Simulation summary

Rb3AsSe16 in Fd-3 / r²SCAN+rVV10 / nearest neighbours (As–Se) 2.33 Å / nearest neighbours (Se–Se) 2.39 Å / nearest neighbours (Rb–Se) 3.58 Å